Simulation summary

Crystal; Symmetry; System; Method; Remark; Result
splitting of surface-bound Al(CH₃)₂Cl into adsorbed Al(CH₃)₂ and one chlorine adatom on the aluminum-terminated (110) face of Al₃Ti precovered with 15.0 fluorine atoms per square nanometer; -; in-plane cell area 1.4 nm²; harmonic transition-state theory on optB88-vdW//rev-vdW-DF2; "the same calculation in rev-vdW-DF2 missed its lab check on clean surfaces' barriers; the surface itself rearranges; the layer rearranges into a higher form than its reference, and a lower one may exist; the layer has a lower arrangement that the search missed; may include a further rebuilding of the surface; only an estimate, as no saddle converged; may be too fast, as any rise to the separated fragments isn't counted"; "log10 of the forward rate constant in s⁻¹ (200 °C) 12.5; log10 of the forward rate constant in s⁻¹ (300 °C) 12.5; log10 of the forward rate constant in s⁻¹ (400 °C) 12.5"
bare Mo(110); -; loss peak (mostly the symmetric stretch of H bonded to Mo and Si) in the infrared difference spectrum (after less before, reacting groups only, field normal to the surface, 20 cm-1 line width) of the step Cl* + SiH3* → SiH3Cl (earlier: SiH3Cl dissociates at its bond to Cl), 1.1 nm² cell; r²SCAN+rVV10; "such values missed their lab check in r2SCAN+rVV10; the product may have lower forms"; harmonic wavenumber 1527 cm-1
O vacancy near the interface in HfO₂/SiO₂/Si(110); -; 0.5 Å into the amorphous SiO2 from interface 1, the upper (110) face of Si against SiO2, total charge 0, reaction: Si-Si + HF → Si-F + H-Si; r²SCAN+rVV10; "one path at one site in one model; not checked against measurements"; "forward barrier 0.22 eV; reverse barrier 2.53 eV; reaction energy (final less initial state) -2.30 eV"
amorphous In-Ga-Zn-O (In:Ga:Zn = 3:2:1); -; "Ga atom (bonded to 4 O; to 5 O without the defect; 2.97 Å from the defect) at interstitial H (charge -1; as a hydroxyl; nearest metals Ga at 2.3 Å, Zn at 2.6 Å, In at 2.7 Å, Ga at 2.7 Å and Ga at 3.0 Å)"; LAK on r²SCAN geometries; "such values missed their lab check; a learned potential made the glass; it may ionize in a larger cell; metals trap two of the electrons, and in HSE06 such forms are almost never as stable as charge +1"; quadrupole coupling C_Q of ⁷¹Ga 20.4 MHz
the reaction SiH4* → SiH3* + H* on Co/Si-terminated CoSi(100) precovered with 3.4 CH2CHCH2 per nm²; -; 1.17 nm² cell; RPBE//rev-vdW-DF2; "the layer rearranges into a higher form than its reference, and a lower one may exist; it may split as it lands; the reactant is unbound in this method, so this means little"; activation barrier from the adsorbed reactant 0.13 eV
TiO₂ in the anatase structure with 1 Ti vacancy accompanying 4 Ti-site Sb per 12 formula units; -; lowest-energy configuration found, zero stress; PBEsol; "the same calculation in r2SCAN+rVV10 missed its lab check; the rutile cell can't hold a distortion that may lower it; these methods wrongly put other TiO2 phases below rutile"; energy relative to the rutile phase 4.8 meV per formula unit
(110) surface of rock salt (Fm-3m) AlN; -; Δμ(H2O) of -1.5 eV w.r.t. an isolated water molecule at 0 K, minimum-energy termination located; r²SCAN+rVV10; not checked against measurements; water coverage 10.9 H2O per nm²
the aqueous cleavage of the Si-N bond of Si(OSiH3)2(NH2)-NHSiH3 (a cluster model of silicon oxynitride) by OH⁻ with N(CH3)4⁺; -; 3 further explicit waters, etchant at 1 mol/L, its parts already together, associative path; B3LYP-D4/C-PCM; "this method missed its lab check; probably overstates the barrier, as another protonated group would leave first; ωB97M-V's Si-N barriers are far below those from measured etch rates"; Gibbs energy rise at 25 °C (between the two points that set ωB97M-V's barrier) 51.8 kJ/mol
H-covered Ge(110); -; neutral Se atom on Ge's site, 1.36 nm² cell; HSE06-D3(BJ)//r²SCAN+rVV10; r2SCAN+rVV10 missed its lab check; "segregation energy from the sixth atomic layer to the third atomic layer (negative if favourable) 0.04 eV; segregation energy from the sixth atomic layer to the fourth atomic layer (negative if favourable) 0.00 eV"
the aqueous cleavage of the Si-O bond of Si(CF3)(OH)2-OSiH3 (a cluster model of a low-k film or a silane's monolayer) by water; -; 3 further explicit waters, in pure water, associative path; PBE0-D3(BJ)/SMD//B3LYP-D4; "this method missed its lab check; the change with temperature is unreliable"; "log10 of the Eyring rate per bond in s⁻¹ (80 °C, in pure water) 4.6; log10 of the Eyring rate per bond in s⁻¹ (160 °C, in pure water) 4.5"
B-ditantalum pentoxide; C2/c; As replacing O, occupying 8f with 2 Ta neighbours averaging 1.92 Å, pure elements as chemical-potential references; HSE06; "an unsure finite-size correction; not checked against measurements"; formation energy with Fermi level at valence band top (charge +7) -13.04 eV
amorphous In-Ga-Zn-O (In:Ga:Zn = 1:3:6); -; "O atom (bonded to 2 Ga and 1 Zn; 1.95 Å from the defect) at an O vacancy holding two H (charge +2; as one H on metal and a hydroxyl; the missing O was bonded to 2 Ga and 1 Zn; nearest metals Ga at 1.8 Å, Ga at 1.9 Å, Zn at 2.6 Å, Zn at 3.2 Å and Ga at 3.4 Å)"; r²SCAN; "not checked against measurements; a learned potential made the glass; without the cell's charged background, about 0.2 eV higher per unit of positive charge; with the core hole its sign may differ"; "initial-state O 1s binding-energy shift (relative to its element's mean in the defect-free film) 0.43 eV; initial-state O 1s binding-energy shift (relative to the same atom without the defect) 0.61 eV"